DFT results

DFT-r2SCAN gives a neutral N interstitial defect (Nᵢ) in Ba₂ZrFeO₆ (I4/mmm) (cell size N_atoms = 30) a largest atomic shift in the host crystal of 0.406 Å. SevenNet-0 (machine-learned potential) predicts that Pb₂Ti₄O₉ClF (Cm) has a ΔH_f of -2.61 eV atom⁻¹. BEEF-vdW predicts that the (0 1 0) surface plane of TaNb₅Ru₆ (Immm) (d_slab = 10.3 Å) (remark: doubtful: it includes the strain energy of another functional's geometry) has a surface energy per unit area of 2.70 J m⁻². DFT-HSE06 predicts that the (101̄0) surface plane of YAgAl₄Ge₂ (R3̄m) (d_slab = 6.1 Å) (remark: doubtful: it includes the strain energy of another functional's geometry) has a surface energy per unit area of 1.19 J m⁻². DFT-r2SCAN predicts that a Mn dopant on a Co site (Mn_Co) in Y₄CoCu₃ (Pmm2) (1/4 substitution) has an energy of substitution of -0.29 eV. MACE-MPA-0 (machine-learned potential) predicts that HfZr₇Pt₂Cu₂ (Cm) has a bulk modulus K of 142 GPa. DFT-HSE06 gives the (112̄0) surface plane of BaOsF₆ (R3̄m) (d_slab = 11.3 Å) an ionization potential (IP) of 6.51 eV. DFT-r2SCAN predicts that an In dopant on a Pb site (In_Pb) in CsNaPbF₆ (P312) (25% In-doped) has an a-axis length of 5.931 Å, a lattice parameter c of 6.250 Å, a mean dopant-site bond length (CN = 6) of 2.063 Å and an atomic volume change ΔΩ/Ω_0 of -0.907 %. DFT-PBEsol predicts that a neutral missing La atom (v_La) (next to 2 Po and 4 Te) in La₄PoTe₃ (Pm3̄m) (cell size N_atoms = 32) has an electronic density of states near the Fermi level (within about 0.4 eV) of 0.637 states/eV per atom. DFT-PBEsol gives HgZn₂S₃ (P3m1) a lowest optical phonon frequency at Γ (imaginary shown as negative) of 32.38 1/cm. DFT-HSE06 gives Zn2CdHgSe4 (I-42m) an a-axis length of 5.902 Å, a lattice parameter c of 11.97 Å, a crystallographic density D_x of 6.047 g/cm3, a mean NN distance of 2.530 Å and an avg. distance from Se to its 4 NNs of 2.571 Å. HISS gives the (11-20) surface of Sr2Ag2PBi (P3m1) (9.3 Å film) (remark: doubtful: it includes the strain energy of another functional's geometry) a surface energy per unit area of 0.54 J m⁻². rMS-RPBEl predicts that a neutral As-on-Sb antisite (As_Sb) (site 2 of 5) in In₆AsSb₅ (P4mm) (cell size N_atoms = 24) has an electronic density of states near the Fermi level (within about 0.4 eV) of 0.414 states/eV per atom. MACE-MPA-0 (machine-learned potential) predicts that a Gd dopant on a Lu site (Gd_Lu) in fergusonite lutetium niobate (C2/c) (1/4 substitution) has an energy of substitution of 0.42 eV. DFT-r2SCAN predicts that a P dopant on a S site (P_S) (site 2 of 4) in KCeSiS₄ (P2₁) (12.5% P-doped) has a calculated ε(lowest unoccupied) − ε(highest occupied) of 0.036 eV. vdW-DF predicts that the (1 1 0) surface plane of LuAg₄ (I4/m) (d_slab = 9.4 Å) has an electronic density of states near the Fermi level (within about 0.2 eV) of 0.404 states/eV per atom. DFT-PBEsol predicts that a thin film exposing the (0001) face of AcAt₃ (slab thickness of about 12 Å) has a conduction band minimum below the vacuum level of 3.18 eV. DFT-r2SCAN gives an Ir dopant on a Ga site (Ir_Ga) in MAX-phase Ti₂GaC (1/8 substitution) an energy of substitution of 0.95 eV. r²SCAN+D3(BJ) predicts that Mo₃ReS₄Se₄ (Pmm2) has an electronic density of states near the Fermi level (within about 0.4 eV) of 0.220 states/eV per atom. DFT-PBEsol predicts that a Si dopant on an As site (Si_As) in Ba₂As (Pnma) (1/8 substitution) has an electronic density of states near the Fermi level (within about 0.4 eV) of 0.839 states/eV per atom. BEEF-vdW gives TiRu₂NiSi₂ (P4mm) an electronic density of states near the Fermi level (within about 0.4 eV) of 0.666 states/eV per atom. HISS predicts that a Br dopant on an O site (Br_O) (next to 1 Ir) in Ba₂IrO₄ (I4/mmm) (1/20 substitution) has an electronic density of states near the Fermi level (within about 0.4 eV) of 0.130 states/eV per atom. r²SCAN+D3(BJ) predicts that a vanadium dopant on a Cu site in copper metasilicate (Pmma) (25% V-doped) (remark: not the ground state; doubtful) has an atomic volume change ΔΩ/Ω_0 of 1.847 %. DFT-r2SCAN predicts that an Ag dopant on a Pd site (Ag_Pd) (site 3 of 3) in Pd₅Zn₆ (C2/m) (1/15 substitution) has an energy of substitution of 1.19 eV.